First-principles data

With r²SCAN+rVV10, we obtain for one Cs atom on free-standing monolayer 1H-WS2 with a vacancy of one W and three of its S neighbours (cut from the upper face) (where it lands from below) a Bader charge on the Cs atom of 0.88 e, a Hirshfeld moment on Cs of 0.01 μB, a total spin moment of the cell of 1 μB, a shortest Cs–S distance d_min of 3.62 Å and a shortest Cs–W distance d_min of 4.04 Å.